First-principles data

r²SCAN run on Na2GeSe2 [P21/m] finished: heat of formation = -0.9 eV per atom
r²SCAN run on AuCdSn [F-43m] finished: theoretical density = 10.11 g/cm³, E_compound − E_competing phases = -43 meV/atom, cohesive energy of the solid = 2.78 eV per atom, density of states at the Fermi level = 0.29 per eV per atom
HSE run on β-zirconium nitride iodide finished: calculated band-gap energy = 1.4 eV
r²SCAN run on ordered Mg0.5Cd0.5Pd [P4/mmm] finished: cell volume per atom = 16 A^3/atom
r2SCAN, of the electrons alone run on Bi2OS2 [P4/nmm] finished: optical birefringence = 1.102, optical refractive index = 3.672
GGA-PBEsol run on Ca3CuCd5 [P-3m1], wavelength: 300, thickness: 10 finished: minimum plasma frequency over polarization directions = 5.19 eV, principal plasma energy ratio ħω_p,mid/ħω_p,max = 1
HSE run on KSb3O4Br2 [Amm2] finished: calculated band-gap energy = 2.7 eV
HSE run on LiSCN [R3m] finished: calculated band-gap energy = 4.7 eV
r2SCAN+rVV10 run on NaAsTe2 [C2] finished: net magnetization = 0.0 μB/atom
r2SCAN+rVV10 run on Ge23Si4 [Fd-3m] finished: lowest Γ-point optical vibrational wavenumber = 61 cm^-1, ω_max(Γ) with LO–TO splitting = 401 cm^-1
r²SCAN run on ScIn [P4/mmm] finished: net magnetization = 0.0 μB/atom
r2SCAN+D4 run on Cu2WSe4 [Pma2] finished: closest approach in energy of the top valence band to the next lower band around the VBM = 0.00 eV, hole effective mass in the lightest direction = 0.72 mₑ, hole effective mass in the heaviest direction = 1.43 mₑ, energy separation between the highest and second-highest valence bands at the VBM k-point = 0.04 eV, in-plane m*h,max/m*h,min = 2.0, hole effective mass along the lightest in-plane direction = 0.72 mₑ